compound & method & remark & result \\
\hline
P63mc BeO(11-20) on P63mc CdSe(10-10) & r2SCAN+rVV10 & - & ideal work of separation 0.274 J m⁻²; shortest interatomic distance across the interface 2.40 angstrom; interface dipole -0.394 eV \\
rhombohedral RbHoS$_{2}$(10$\bar{1}$4) deposited on cubic ZnSe(110) & r2SCAN+rVV10 with HSE06 band edges & 4f levels left out & band offset VBM(film) − VBM(substrate) -0.143 eV; band offset CBM(film) − CBM(substrate) 0.670 eV \\